Calculated properties

Compound & Space group & System & Theory & Result \\
\hline
Ga8Si3GeO4 & C2 & +3% biaxial strain in the (100) plane, other dimensions held & r2SCAN & average nearest-neighbor distance 2.188 Å; smallest first-neighbour distance of gallium 2.111 Å; longest Ga–neighbour distance in the first coordination sphere 2.138 Å \\
SnCl2 & Pnma & on the lattice of SnBr2 & r2SCAN+rVV10 & average nearest-neighbor distance 2.635 Å; average distance from the Cl site to the atoms in its nearest-neighbour shell 2.681 Å \\
Cd3MgZn2Se5Te & Cm & +0.75% shear strain between [100] and [010] & HSE06 & average nearest-neighbor distance 2.550 Å; smallest first-neighbour distance of cadmium 2.638 Å; longest Cd–neighbour distance in the first coordination sphere 2.819 Å \\
Na₂SeO₄ & Cmcm & on the lattice of Na2SO4 & PBEsol & average nearest-neighbor distance 1.817 Å; ⟨dNN⟩ (Se site, 4-fold coordination) 1.654 Å \\
HfIn₂MgO₆ & R3̄ & -1.5% uniaxial strain along [1-100], other dimensions held & HSE06 & average nearest-neighbor distance 2.074 Å; smallest first-neighbour distance of oxygen 2.069 Å; longest O–neighbour distance in the first coordination sphere 2.373 Å \\
Cu₄N & Pm3̄m & on the lattice of Co4N & r2SCAN & average nearest-neighbor distance 2.008 Å; average distance from the Cu site to the atoms in its nearest-neighbour shell 2.366 Å \\
Te2O2SeS & Pm & +2% biaxial strain in the (001) plane, other dimensions held & HSE06+D3 & average nearest-neighbor distance 2.120 Å; smallest first-neighbour distance of sulfur 2.501 Å; longest S–neighbour distance in the first coordination sphere 2.501 Å \\
Cd3MnS3Se & Amm2 & +2% biaxial strain in the (001) plane, other dimensions held & PBEsol & average nearest-neighbor distance 2.514 Å; smallest first-neighbour distance of sulfur 2.442 Å; longest S–neighbour distance in the first coordination sphere 2.579 Å \\
Yb₂H₃Br & P3̄m1 & on the lattice of Eu2H3Br & PBEsol & average nearest-neighbor distance 2.445 Å; ⟨dNN⟩ (Yb site, 4-fold coordination) 2.293 Å \\
Ru₄LaSb₁₂ & Im3̄ & +1.5% uniaxial strain along [001], other dimensions held & r2SCAN & average nearest-neighbor distance 2.688 Å; smallest first-neighbour distance of lanthanum 3.507 Å; longest La–neighbour distance in the first coordination sphere 3.560 Å \\
B1 PbS & - & +1% biaxial strain in the (110) plane, other dimensions held & r2SCAN & average nearest-neighbor distance 3.002 Å; smallest first-neighbour distance of sulfur 3.002 Å; longest S–neighbour distance in the first coordination sphere 3.017 Å \\
cubic VBaO₃ & - & +3% uniaxial strain along [111], other dimensions held & PBEsol & average nearest-neighbor distance 2.126 Å; smallest first-neighbour distance of barium 2.756 Å; longest Ba–neighbour distance in the first coordination sphere 2.812 Å \\
Ba2TlNbO6 & R-3 & +1.6% uniaxial strain along [0001], other dimensions held & HSE06 & average nearest-neighbor distance 2.174 Å; smallest first-neighbour distance of niobium 1.985 Å; longest Nb–neighbour distance in the first coordination sphere 1.985 Å \\
wolframite-type MoMnO₄ & - & on the lattice of MgMoO4 & r2SCAN & average nearest-neighbor distance 1.865 Å; ⟨dNN⟩ (Mn site, 6-fold coordination) 2.094 Å \\
Ir₃Ca₂As₄ & P4mm & +1.5% uniaxial strain along [001], other dimensions held & r2SCAN & average nearest-neighbor distance 2.602 Å; smallest first-neighbour distance of arsenic 2.394 Å; longest As–neighbour distance in the first coordination sphere 2.536 Å \\
YGe₂ & Cmcm & on the lattice of YSi2 & r2SCAN & average nearest-neighbor distance 2.669 Å; average distance from the Ge site to the atoms in its nearest-neighbour shell 2.780 Å \\